## Sr2Tl3GaP4 (space group Cm, no. 8)
SOGGA11 results
volume per atom: 27.2 Å^3/atom

## CaZrTi2O7 (space group C2, no. 5)
MACE-MPA-0 (machine-learned potential) results
lowest q = 0 optical phonon frequency ν_opt (minus sign if imaginary): 101.8 cm⁻¹

## Hf2ZrVN4 (space group P-6m2)
TM results
mean density of states in a window of roughly ±0.2 eV centred on EF: 0.538 states/eV per atom

## NdIr2 (space group Fd-3m, no. 227)
LDA+U results
mean density of states in a window of roughly ±0.4 eV centred on EF: 1.345 states/eV per atom
spin polarization around the Fermi energy: 48.57 %
largest single-site spin moment (m_max): 3.536 Bohr magnetons